Computed values

Formula	Space group	System	Functional	Remark	Result
gaseous SnH3(iPr)	-	name: trihydrido(isopropyl)tin	B2GP-PLYP-D3(BJ)//ωB97X-D3(BJ)	not checked against measurements; the ion is at best metastable	adiabatic electron affinity (AEA) -0.61 eV; E(neutral) − E(anion) at the anion's equilibrium geometry 0.93 eV
Cu₃Al	Pmmn	Al–vacancy pair on the Cu sublattice, a < b setting	DFT-PBEsol	not checked against measurements	E_bind (positive if bound) for Cu vacancy and Al on Cu's site 0.05 eV
amorphous InGaZnO₄ (a-InGaZnO₄)	-	In atom (bonded to 6 O; 3.86 Å from the defect) at an O vacancy holding one H (charge +1; as H on metal; the missing O was bonded to 2 Ga and 1 Zn; nearest metals Ga at 1.8 Å, Zn at 1.8 Å, Ga at 2.9 Å, Zn at 3.8 Å and Ga at 3.9 Å)	DFT (r2SCAN)	not checked against measurements; a learned potential made the glass; without the cell's charged background, about 0.2 eV higher per unit of positive charge; with the core hole its sign may differ	In 1s XPS binding energy shift (initial-state approximation) referenced to the mean of all In sites in the defect-free film -0.19 eV; In 1s binding energy shift in the initial-state approximation, relative to the same atom without the defect -0.02 eV
amorphous In-Ga-Zn oxide (In:Ga:Zn = 3:1:1)	-	O atom (bonded to 2 In and 2 Ga; 3.80 Å from the defect) at an O vacancy holding two H (charge +2; as one H on metal and a hydroxyl; the missing O was bonded to 1 In and 3 Zn; nearest metals In at 2.0 Å, Zn at 2.1 Å, Zn at 2.3 Å, Zn at 2.8 Å and Zn at 3.1 Å)	DFT (r2SCAN)	such values missed their lab check; a learned potential made the glass	C_Q(¹⁷O) 3.83 MHz; EFG tensor asymmetry 0.22